Simulation summary

According to r2SCAN+rVV10, the (10-10) surface of LiTl2TiCl6 [R-3] (4.0 Å film) has an electron affinity of 3.74 eV. At the HISS+SOC level, the (110) surface of orthorhombic Nb2RhAu2 [#71] (9.3 Å film) shows a density of states within about 0.2 eV of the Fermi level of 0.562 states/eV per atom. According to PBEsol, Zr2Ti2VN5 [I4mm] has a density of states within about 0.2 eV of the Fermi level of 0.516 states/eV per atom, a shear modulus (Hill average) of 167.0 GPa, a Young's modulus (Hill average) of 417.5 GPa, an elastic constant C11 of 514.4 GPa, an elastic constant C12 of 218.2 GPa and an elastic constant C13 of 125.0 GPa. At the r2SCAN level, a neutral Al vacancy (next to 8 Al and 4 Ta) in tetragonal Ta4Al5 [#139] (27-atom cell, Ta-rich) shows a formation energy of 1.41 eV. According to HSE06, a neutral Sr-on-Na antisite defect (site 1 of 2) in rhombohedral Na2SrSnCl6 [#146] (30-atom cell, from the pure elements) has a formation energy of -0.79 eV. At the PET-MAD-S 1.6 (machine-learned potential) level, the (311) surface of CaF2 [Fm-3m] (6.5 Å film) shows a surface energy of 1.05 J/m². Experimentally, CaF2 (Fm-3m) has a surface energy of 0.45 J/m² (298 K). According to r2SCAN+SOC, the (101) surface of tetragonal Nb2Rh [#140] (10.0 Å film) has a work function of 4.26 eV. According to HSE06, the (100) surface of orthorhombic Ca2CuO3 (dicalcium cuprate) [#71] (4.8 Å film) has a work function of 3.55 eV. At the r2SCAN level, cubic Mo6SbAs [#200] shows a volume of 15.8 Å³ per atom. At the r2SCAN level, HfZrAsP [P-6m2] shows a density of states within about 0.2 eV of the Fermi level of 0.256 states/eV per atom. At the r2SCAN level, Pb substituting for Rh in A15 Nb3Rh (1 in 8) shows a density of states within about 0.4 eV of the Fermi level of 0.884 states/eV per atom. At the vdW-DF3-opt1 level, Ga substituting for B (next to 2 As and 2 Sb) in orthorhombic B5P2As2Sb [#44] (1 in 25) shows a calculated widest gap near the Fermi level of 0.250 eV and a calculated gap between filled and empty levels of 0.250 eV. According to PET-OMat-S (machine-learned potential), β-RbCrCl3 (remark: not the ground state) has a formation energy of -1.54 eV per atom. According to r2SCAN+D3(BJ), rhombohedral Pt3TeS4Se [#146] has a formation energy of -0.47 eV per atom. According to HSE06, Au substituting for Mg in monoclinic Mg2V2O7 (magnesium pyrovanadate) [#15] (1 in 8) has a calculated gap between filled and empty levels of 1.996 eV, a net spin moment of the cell of 1 μB and a largest spin moment on one atom of 0.533 μB. At the PBEsol level, neutral O in an interstitial position in tetragonal KTaN2 [#122] (32-atom cell, from the pure elements) shows a formation energy of -0.71 eV. According to MACE-MPA-0 (machine-learned potential), a neutral O vacancy (site 2 of 4) in monoclinic SrCaU2O8 [#10] (24-atom cell, from the pure elements) has a formation energy of 2.06 eV. According to r2SCAN+D3(BJ)-ATM, rhombohedral LiSc2NbO6 [#146] has a calculated widest gap near the Fermi level of 4.276 eV and a calculated gap between filled and empty levels of 4.276 eV. At the r2SCAN level, the (110) surface of orthorhombic WAg [#67] (10.3 Å film) shows a density of states within about 0.2 eV of the Fermi level of 0.552 states/eV per atom. At the r2SCAN level, the (100) surface of CaPd2Zn2 [I4/mmm] (6.1 Å film) (remark: doubtful) shows a density of states within about 0.2 eV of the Fermi level of 0.372 states/eV per atom. At the HSE06 level, triclinic CdGe2O5 [#2] shows a calculated widest gap near the Fermi level of 3.609 eV and a calculated gap between filled and empty levels of 3.609 eV. According to PBEsol, tetragonal Ca2RhN2 [#139] has a volume of 15.4 Å³ per atom. At the HSE06 level, a neutral Cu-on-Pd antisite defect in hexagonal Sr2PdCuAs2 [#187] (24-atom cell) shows a density of states within about 0.4 eV of the Fermi level of 0.132 states/eV per atom. At the PET-OMat-S (machine-learned potential) level, YRhSb [F-43m] shows a shear modulus (Hill average) of 31.44 GPa, a Young's modulus (Hill average) of 85.08 GPa, an elastic constant C11 of 154.0 GPa, an elastic constant C12 of 67.87 GPa, an elastic constant C44 of 25.42 GPa and a Poisson's ratio (Hill average) of 0.353. According to optB86b-vdW, cubic BeHg3S4 [#215] has a median energy of the optical transitions of 3.607 eV. At the vdW-DF2 level, the (010) surface of TiMo3 [P21/m] (6.6 Å film) shows a density of states within about 0.2 eV of the Fermi level of 1.105 states/eV per atom. At the r2SCAN level, Ga substituting for In in rhombohedral La3Ir8In [#160] (1 in 4) shows a density of states within about 0.4 eV of the Fermi level of 0.819 states/eV per atom. At the AM05 level, Li substituting for Ga in Ca2GaAl2 [C2/m] (1 in 6) (remark: doubtful: it includes the strain energy of another functional's geometry) shows a substitution energy of 1.23 eV. According to BEEF-vdW, the (100) surface of Fe2CoPt [I-4m2] (3.6 Å film) (remark: doubtful: it includes the strain energy of another functional's geometry) has a surface energy of 2.14 J/m². At the PBEsol level, the (001) surface of Ca4In2O [I41/amd] (6.8 Å film) (remark: doubtful) shows a density of states within about 0.2 eV of the Fermi level of 0.825 states/eV per atom. According to MACE-MPA-0 (machine-learned potential), hexagonal Cr4InAlC2 [#187] has a bulk modulus of 158 GPa. At the PBEsol level, a neutral Nb vacancy in tetragonal Nb2Co2GaBi [#122] (24-atom cell) (remark: doubtful: the moment doesn't fit the electron count, so bands are partly filled on this k-mesh) shows a net spin moment of the cell of 0.877 μB and a largest spin moment on one atom of 0.231 μB.